First-principles data

hexagonal Ba5V3O13 (P6_3/m, no. 176) was studied in r²SCAN, where its shear modulus G equals 26 GPa and its Young's modulus E equals 70 GPa.
rhombohedral NaCd4P3 (R-3m, no. 166) was studied in r2SCAN+rVV10, where its bulk elastic modulus equals 49 GPa.